DFT results

- second intermediate in the aqueous cleavage of the Zr-O bond of Zr(OH)3-OZr(OH)3 (a cluster model of ZrO2) by H2O2 (keeping its O-O bond), 3 further explicit waters, etchant at 1 mol/L, a path on which the metal first binds the new group; at this point: with the bond whole and a new group other than water on the metal: ωB97M-V/SMD//B3LYP-D4 WBI of the Zr–O bond to the leaving group 1.01, partial charge on the central Zr from IAO population analysis 1.71 e, net atomic charge of the leaving O from IAO population analysis -0.83 e
- aqueous Zr(OH)2F-OZr(OH)3, before any attack on the bond shown by the dash: ωB97M-V/SMD//B3LYP-D4 WBI of the Zr–O bond to the leaving group 0.92, partial charge on the central Zr from IAO population analysis 1.89 e, net atomic charge of the leaving O from IAO population analysis -0.83 e, highest occupied orbital eigenvalue ε_H -11.000 eV, orbital energy of the possibly diffuse LUMO 0.505 eV
- first transition state in the aqueous cleavage of the Zr-O bond of Zr(OH)3-OZr(OH)3 (a cluster model of ZrO2) by HF2⁻ with NH4⁺, 3 further explicit waters, etchant at 1 mol/L, its parts already together, a path on which the metal first binds the new group; at this point: Zr-F forms: ωB97M-V/SMD//B3LYP-D4 WBI of the Zr–O bond to the leaving group 0.95, partial charge on the central Zr from IAO population analysis 1.76 e, net atomic charge of the leaving O from IAO population analysis -0.83 e, Wiberg bond index of the forming Zr–F bond 0.08
- first reaction intermediate formed when H3PO4 breaks the Zr-O bond of Zr(OH)3-OZr(OH)3 (a model cluster for ZrO2) in water, 3 further explicit waters, etchant at 1 mol/L, a path on which the metal first binds the new group; at this point: with the bond whole and a new group other than water on the metal: ωB97M-V/SMD//B3LYP-D4 WBI of the Zr–O bond to the leaving group 0.86, partial charge on the central Zr from IAO population analysis 1.70 e, net atomic charge of the leaving O from IAO population analysis -0.81 e
- the intermediate in the aqueous cleavage of the Zr-O bond of ZrF3-OZr(OH)3 (a cluster model of ZrO2) by HF, 3 further explicit waters, etchant at 1 mol/L, a path on which the metal first binds the new group; at this point: with the bond whole and a new group other than water on the metal: ωB97M-V/SMD//B3LYP-D4 WBI of the Zr–O bond to the leaving group 0.48, partial charge on the central Zr from IAO population analysis 1.89 e, net atomic charge of the leaving O from IAO population analysis -0.83 e
- the second transition state in the aqueous cleavage of the Zr-O bond of ZrF3-OZr(OH)3 (a cluster model of ZrO2) by HF, 3 further explicit waters, etchant at 1 mol/L, a path on which the metal first binds the new group; at this point: Zr-O breaks: ωB97M-V/SMD//B3LYP-D4 WBI of the Zr–O bond to the leaving group 0.06, partial charge on the central Zr from IAO population analysis 1.94 e, net atomic charge of the leaving O from IAO population analysis -0.84 e
- first TS of the aqueous Zr(OH)3-OZr(OH)3 + HBr reaction (Zr-O bond breaking, cluster model of ZrO2), 3 further explicit waters, etchant at 1 mol/L, its parts already together, a path on which the metal first binds the new group; at this point: Zr-Br forms: ωB97M-V/SMD//B3LYP-D4 WBI of the Zr–O bond to the leaving group 0.56, partial charge on the central Zr from IAO population analysis 1.77 e, net atomic charge of the leaving O from IAO population analysis -0.81 e, Wiberg bond index of the forming Zr–Br bond 0.10
- fifth transition state in the aqueous cleavage of the Zr-O bond of Zr(OH)3-OZr(OH)3 (a cluster model of ZrO2) by H3PO4, 3 further explicit waters, etchant at 1 mol/L, a path on which the metal first binds the new group; at this point: Zr-O breaks: ωB97M-V/SMD//B3LYP-D4 WBI of the Zr–O bond to the leaving group 0.06, partial charge on the central Zr from IAO population analysis 1.78 e, net atomic charge of the leaving O from IAO population analysis -0.83 e
- first transition state for cleavage of the Zr–O bond in the ZrO2 cluster model Zr(OH)3-OZr(OH)3 by H2PO4⁻ in aqueous solution, 3 further explicit waters, etchant at 1 mol/L, a path on which the metal first binds the new group; at this point: Zr-O forms: ωB97M-V/SMD//B3LYP-D4 WBI of the Zr–O bond to the leaving group 0.87, partial charge on the central Zr from IAO population analysis 1.76 e, net atomic charge of the leaving O from IAO population analysis -0.83 e, Wiberg bond index of the forming Zr–O bond 0.07
- first transition state in the aqueous cleavage of the Zr-O bond of Zr(OH)3-OSi(OH)3 (a cluster model of a silicate of Zr) by F⁻, 3 further explicit waters, etchant at 1 mol/L, a path on which the metal first binds the new group; at this point: Zr-F forms: ωB97M-V/SMD//B3LYP-D4 WBI of the Zr–O bond to the leaving group 0.75, partial charge on the central Zr from IAO population analysis 1.77 e, net atomic charge of the leaving O from IAO population analysis -0.97 e, Wiberg bond index of the forming Zr–F bond 0.06
- second transition state in the aqueous cleavage of the Zr-O bond of Zr(OH)3-OZr(OH)3 (a cluster model of ZrO2) by HF2⁻ with NH4⁺, 3 further explicit waters, etchant at 1 mol/L, its parts already together, a path on which the metal first binds the new group; at this point: 2 H transfers: ωB97M-V/SMD//B3LYP-D4 WBI of the Zr–O bond to the leaving group 0.51, partial charge on the central Zr from IAO population analysis 1.77 e, net atomic charge of the leaving O from IAO population analysis -0.82 e
- third transition state in the aqueous cleavage of the Zr-O bond of Zr(OH)3-OSi(OH)3 (a cluster model of a silicate of Zr) by HF2⁻, 3 further explicit waters, etchant at 1 mol/L, a path on which the metal first binds the new group; at this point: 2 H transfers: ωB97M-V/SMD//B3LYP-D4 WBI of the Zr–O bond to the leaving group 0.36, partial charge on the central Zr from IAO population analysis 1.77 e, net atomic charge of the leaving O from IAO population analysis -0.95 e
- transition state in the aqueous cleavage of the Zr-O bond of Zr(OH)3-OZr(OH)3 (a cluster model of ZrO2) by NH2OH (by its O), 3 further explicit waters, etchant at 1 mol/L, direct path with no adduct; at this point: Zr-O forms and Zr-O breaks: ωB97M-V/SMD//B3LYP-D4 WBI of the Zr–O bond to the leaving group 0.04, partial charge on the central Zr from IAO population analysis 1.70 e, net atomic charge of the leaving O from IAO population analysis -0.88 e